DFT results

HSEsol gives a manganese dopant on a germanium site in C11b molybdenum digermanide (10% Mn doping) an average DOS within approximately ±0.4 eV of the Fermi level of 0.223 states/eV per atom, a spin polarisation in the vicinity of the Fermi level of 46.45 %, a net spin magnetization integrated over the cell of 3.316 μ_B and a maximum spin magnetic moment on a single atom of 4.150 μ_B. HSE06 gives TiVRu (I4mm) an average DOS within approximately ±0.4 eV of the Fermi level of 0.358 states/eV per atom. mBEEF gives an antimony dopant on a tin site (site 1 of 3) in Sn6V6La (P6/mmm, hexagonal) (1 of 18 replaced) an average DOS within approximately ±0.4 eV of the Fermi level of 0.609 states/eV per atom. LDA gives Sn2Ti2NbS10 (C2/m, monoclinic) an average DOS within approximately ±0.4 eV of the Fermi level of 0.264 states/eV per atom. PBEsol gives a molybdenum dopant on a bismuth site in Bi3La8Te4Se (R-3m, rhombohedral) (1 of 6 replaced) an average DOS within approximately ±0.4 eV of the Fermi level of 0.499 states/eV per atom. r2SCAN gives a germanium dopant on a gallium site in Al4GaAg3La2 (P-4m2, tetragonal) (1 of 4 replaced) an average DOS within approximately ±0.4 eV of the Fermi level of 0.421 states/eV per atom. SCAN+rVV10 gives Zn2Cu2Sr3As4 (P-3m1, trigonal) an average DOS within approximately ±0.4 eV of the Fermi level of 0.050 states/eV per atom. rev-vdW-DF2 predicts that Ti3Se5Te (P31m, trigonal) has an average DOS within approximately ±0.4 eV of the Fermi level of 0.430 states/eV per atom. r2SCAN predicts that Pb substituting for Ga in Y4Cu2ZnGa (R-3m) (1 in 4) has an average DOS within approximately ±0.4 eV of the Fermi level of 0.682 states/eV per atom. HISS gives PtNb2 (P4/nmm, tetragonal) an average DOS within approximately ±0.4 eV of the Fermi level of 0.629 states/eV per atom. LDA predicts that an indium dopant on a magnesium site in Ni2LaMgAs2 (C2/m, monoclinic) (1 of 4 replaced) has an average DOS within approximately ±0.4 eV of the Fermi level of 0.467 states/eV per atom. HISS gives SnCr12Si3 (Fm-3, cubic) an average DOS within approximately ±0.4 eV of the Fermi level of 0.433 states/eV per atom and a formation energy referenced to the Pm-3n phases of Cr3Si and Cr3Sn of 4.837 meV atom⁻¹. TASK gives a neutral ruthenium-site vacancy (13-fold site) in Ru3WSi2 (P4/mmm, tetragonal) (24-atom supercell) an average DOS within approximately ±0.4 eV of the Fermi level of 0.363 states/eV per atom. HSE06 predicts that a nitrogen dopant on a phosphorus site (site 5 of 6) in Nb3TaAsP3 (Cm, monoclinic) (1 of 12 replaced) has an average DOS within approximately ±0.4 eV of the Fermi level of 0.144 states/eV per atom. r2SCAN predicts that a neutral Sc-on-Al antisite (12-fold site) in ScFeAl5 (P4/mmm) (28-atom cell) (remark: doubtful: the average over energy may be far from the value at the Fermi level itself, and can even change the other way) has an average DOS within approximately ±0.4 eV of the Fermi level of 0.457 states/eV per atom. rev-vdW-DF2 gives an antimony dopant on a selenium site (site 5 of 5) in TiHf3Se5Te3 (P3m1, trigonal) (20% Sb doping) an average DOS within approximately ±0.4 eV of the Fermi level of 0.365 states/eV per atom. PBEsol predicts that neutral antisite silicon on the boron sublattice (9-fold site) in Fe6B2Si (Immm, orthorhombic) (36-atom supercell) has an average DOS within approximately ±0.4 eV of the Fermi level of 1.044 states/eV per atom, a spin polarisation in the vicinity of the Fermi level of -8.36 %, a net spin magnetization integrated over the cell of 30.86 μ_B and a maximum spin magnetic moment on a single atom of 1.803 μ_B. PBEsol predicts that a neutral Zn vacancy in MgLa4Zn (P4/mmm) (24-atom cell) has an average DOS within approximately ±0.4 eV of the Fermi level of 1.251 states/eV per atom. HSE06 gives Mg substituting for Zn in ZnIn7 (Fm-3m) (1 in 4) (remark: doubtful) an average DOS within approximately ±0.4 eV of the Fermi level of 0.489 states/eV per atom. HSE06 predicts that a chlorine dopant on a boron site in dinickel boride (Ni2B) (I4/mcm, tetragonal) (1 of 8 replaced) has an average DOS within approximately ±0.4 eV of the Fermi level of 0.313 states/eV per atom. SOGGA11 predicts that a chromium dopant on a vanadium site (site 2 of 2) in Mo8V3 (C2/m, monoclinic) (1 of 9 replaced) has an average DOS within approximately ±0.4 eV of the Fermi level of 0.606 states/eV per atom. r2SCAN+rVV10 predicts that a neutral silver-site vacancy (11-fold site) in In3Ag3Ni4 (P-3m1, trigonal) (30-atom supercell) has an average DOS within approximately ±0.4 eV of the Fermi level of 0.571 states/eV per atom. HISS gives Co2ZrSi2 (I4/mmm) an average DOS within approximately ±0.4 eV of the Fermi level of 0.275 states/eV per atom. LDA predicts that an antimony dopant on a copper site in Cu2CaO3 (Pmmn, orthorhombic) (1 of 16 replaced) has an average DOS within approximately ±0.4 eV of the Fermi level of 0.320 states/eV per atom. PBEsol gives neutral interstitial carbon in Pt7Ru5 (Cm, monoclinic) (36-atom supercell) an average DOS within approximately ±0.4 eV of the Fermi level of 1.010 states/eV per atom. HSE06 predicts that Sr3PbCu2O4F4 (Amm2) has an average DOS within approximately ±0.4 eV of the Fermi level of 0.088 states/eV per atom. PBEsol predicts that a gold dopant on a silver site (6-fold site) in Ag5Se4 (I4/m, tetragonal) (1 of 15 replaced) has an average DOS within approximately ±0.4 eV of the Fermi level of 0.457 states/eV per atom. PBEsol predicts that fluorite-type neptunium dihydride (remark: not the ground state) has an average DOS within approximately ±0.4 eV of the Fermi level of 1.511 states/eV per atom, a spin polarisation in the vicinity of the Fermi level of 75.51 %, a polycrystalline shear modulus in the Voigt-Reuss-Hill approximation of 19.45 GPa, a VRH Young's modulus of 53.89 GPa, an elastic stiffness constant C11 of 88.96 GPa and an elastic stiffness constant C12 of 73.32 GPa. TASK predicts that a gold dopant on a vanadium site (12-fold site) in V3B2 (P4/mbm, tetragonal) (1 of 18 replaced) has an average DOS within approximately ±0.4 eV of the Fermi level of 0.386 states/eV per atom. vdW-DF2 gives a neutral S interstitial in Ta2NbIn2S6 (C2) (33-atom cell) an average DOS within approximately ±0.4 eV of the Fermi level of 0.295 states/eV per atom. HSE03 predicts that As substituting for Ge in SrMg6Ge2 (P4/mmm) (1 in 8) has an average DOS within approximately ±0.4 eV of the Fermi level of 0.307 states/eV per atom. r2SCAN gives GaPt6Mg (P4/mmm, tetragonal) an average DOS within approximately ±0.4 eV of the Fermi level of 0.637 states/eV per atom.